According to r2SCAN+rVV10, the Ru_{Ga} defect in cubic gallium phosphide (1 in 27) (remark: doubtful) has a substitution energy E_sub of 1.7 eV.
According to HSE03, the (001) face of Ta8Pt [Fmmm] (13.6 Å film) (remark: doubtful: it includes the strain energy of another functional's geometry) has a surface energy per unit area of 3.0 J/m2.
At the PBEsol level, La5CoIn [P4/mmm] shows a DOS near EF (about ±0.4 eV) of 1.164 states/eV per atom.
At the r2SCAN level, the V_{N}⁰ defect (site 1 of 3) in Ti6N5 [C2/m] (33-atom cell) shows a DOS near EF (about ±0.4 eV) of 0.421 states/eV per atom.
According to PBEsol, a slab model of the (10-10) surface of CoPt2O6 (about 13 Å thick (on the ordered crystal's own axes), with S for the outermost O) (remark: doubtful) has a DOS near EF (about ±0.2 eV) of 0.498 states/eV per atom and a spin polarisation in the vicinity of the Fermi level of -48.17 %.
At the r2SCAN level, the V_{C}⁰ defect (next to 3 Nb and 3 Ta) in Ti2TaNbC2 [P3m1] (48-atom cell, from the pure elements) shows a formation energy of 2.8 eV.
According to LDA (VWN), cubic niobium carbide has a DOS near EF (about ±0.4 eV) of 0.373 states/eV per atom.
According to GFN1-xTB (tight binding), Zr8SeS3 [Imm2] has a theoretical bandgap energy of 0.0 eV.
According to r2SCAN, Ni10AlIn5 [Immm] has a mean nearest-neighbour (NN) distance of indium for a coordination number of 12 of 2.717 angstrom.
According to PET-OMat-S (machine-learned potential), the (001) surface of rock-salt InSe [Fm-3m] (14.5 Å film) has a surface energy per unit area of 0.2 J/m2.
At the PBEsol level, a 2D sheet of RhAlCl6 shows an E_vac − E_CBM of 4.7 eV.
According to N12-SX, the (11-20) surface of HgGaSbTe [R3m] (6.6 Å film) has a theoretical Eg (direct) of 1.228 eV.
According to r2SCAN+rVV10, the C_{N} defect (site 1 of 3) in InGa5N3As3 [P3m1] (1 in 12) has a substitution energy E_sub of 1.4 eV.
According to PBEsol, the V_{In}⁰ defect (site 1 of 8) in In8P7Sb [R3m] (48-atom cell, from the pure elements) (remark: doubtful) has a formation energy of 4.0 eV.
According to r2SCAN, the (110) face of Sc3ZnN [Cmcm] (9.4 Å film) has a work function Φ of 3.0 eV.
According to MACE-MPA-0 (machine-learned potential), the Cu_{Mg} defect in magnesium acetylide [P42/mnm] (1 in 16) has a substitution energy E_sub of 2.6 eV.